DFT results

TiV₃O₇ (P1, no. 1), random-alloy phase
functional: r2SCAN+U
⟨dNN(Ti–O)⟩: 1.98 Å
⟨dNN(V–O)⟩: 2.00 Å

Ti₀.₁₂₅Zr₀.₈₇₅O₂ (P2₁/c, no. 14), random-alloy phase
functional: r2SCAN
⟨dNN(Zr–O)⟩: 2.16 Å
⟨dNN(Ti–O)⟩: 2.09 Å